Calculated properties

the surface reaction SiI3OC(CH3)(CHC(CH3)(O))(ads) → SiI2OC(CH3)(CHC(CH3)(O))(ads) + I(ads) on PtSi(011) with Si termination (b < a < c setting) was studied in rev-vdW-DF2 (remark: this method missed its lab check; a lower, chelated state may have been missed; the barrier may be too low, as DFT didn't follow the whole path), where its activation barrier from the adsorbed reactant equals 0.06 eV.